[DFT-r2SCAN] rhombohedral Ag3PS3 (space group R3c): V/N = 21.1 Å³ per atom
[DFT-PBEsol] orthorhombic PtCdGe (space group Pnma): V/N = 17.5 Å³ per atom
[DFT-r2SCAN] CoNi2Al2, (001) film, about 7 Å thick (on the ordered crystal's own axes): vacuum work function = 4.74 eV
[HSE12] monoclinic BiSrBS4(001) surface (space group C2/m), 14.6 Å thick: theoretical energy band gap = 2.95 eV
[DFT-PBEsol] Ba3Na3AsSb2, film with its surfaces parallel to the (10-10) planes, ≈7-Å-thick layer with the outermost Ba substituted by Ca, indices in the ordered crystal's lattice basis: average distance from each atom to its closest neighbor = 3.134 Å, vertical distance between the top and bottom atoms = 4.872 Å, minimum distance d_min from a substitution site to any atom in the rest of the slab = 3.043 Å
[BLYP] wolframite-type WMgO4, substitutional Ir on the W site, 1 out of 8: theoretical energy separation between the highest filled and lowest empty states = 0.575 eV
[DFT-r2SCAN] tetragonal LaMg4Ba3 (space group P4/mmm): V/N = 38.9 Å³ per atom
[DFT-HSE06] CuPt3, film with its surfaces parallel to the (110) planes, roughly 10 Å in thickness, a {100} face of the cubic parent, outermost platinum substituted with titanium: vacuum work function = 4.03 eV
[DFT-r2SCAN] hexagonal AuSrAs (space group P63/mmc), substitutional S on the As site, 1 out of 8: energy of substitution = 0.17 eV
[PET-OMat-S (machine-learned potential)] rhombohedral Ni2Co3CuS8 (space group R3m), neutral Cu antisite on the Ni site (6-fold site), 28-atom cell, μi = μi(pure element): formation enthalpy = 1.09 eV
[DFT-PBEsol] monoclinic Mo2Ge3 (space group C2/m): ΔHf = 0.01 eV per atom
[DFT-r2SCAN] monoclinic In6As5Sb (space group C2), substitutional Fe on the In site (next to 4 As), 1 out of 24: net spin magnetisation per cell = 5.003 Bohr magnetons, maximum site-projected spin moment = 3.522 Bohr magnetons
[DFT-PBEsol] cubic ScNaCs2H6 (space group Fm-3m): lowest Γ-point phonon frequency excluding acoustic modes (imaginary reported as negative) = 69.94 cm-1
[DFT-r2SCAN] rhombohedral Ga3ZnZr2 (space group R-3m), neutral Zn antisite on the Ga site, 24 atoms per supercell: average nearest-neighbor outward relaxation at the defect site = -0.037 Å, maximum host-atom displacement = 0.045 Å
[vdW-DF2] orthorhombic Sn3Mg4(110) surface (space group Immm), 7.9 Å thick: vacuum work function = 4.04 eV
[DFT-HSE06] orthorhombic Na3BrI2(100) surface (space group Immm), 11.0 Å thick: average distance from each atom to its closest neighbor = 3.021 Å, distance between the top and bottom atomic planes of the slab = 9.150 Å, minimum nearest-neighbour distance = 2.884 Å
[DFT-PBEsol] tetragonal PtIr2 (space group I4/mmm), substitutional Ni on the Pt site, 1 out of 9: energy of substitution = -0.02 eV
[DFT-HSE06] trigonal Nb2Ta3C2N3 (space group P3m1), substitutional Ru on the Ta site (site 1 of 3), 1 out of 12: energy of substitution = 0.98 eV
[DFT-r2SCAN] tetragonal CoYBN (space group P4/nmm): a = 3.464 Å, cell length c = 7.460 Å
[DFT-r2SCAN] triclinic Ga2PSb (space group P1), neutral vacancy on the Sb sublattice (site 2 of 3), 24-atom cell, μi = μi(pure element): formation enthalpy = 2.65 eV
[DFT-PBEsol] tetragonal Mo2WTi2Ta (space group P4/mmm): V/N = 15.7 Å³ per atom
[DFT-r2SCAN] Ag4Zn (space group C2/m): a = 9.017 Å, cell parameter along the b axis = 4.074 Å, cell length c = 6.389 Å
[PBEsol+DMFT] rhombohedral Pt2S3 (space group R-3m), substitutional Co on the Pt site (3-fold site), 1 out of 12: largest screened d-shell local moment in the paramagnetic phase = 0.260 Bohr magnetons, largest instantaneous d-shell moment m_inst = 1.469 Bohr magnetons
[DFT-r2SCAN] CoWP2 (space group P63/mmc), (11-20) surface, 4.9 Å film (remark: doubtful): average DOS within approximately ±0.2 eV of the Fermi level = 0.631 states/eV per atom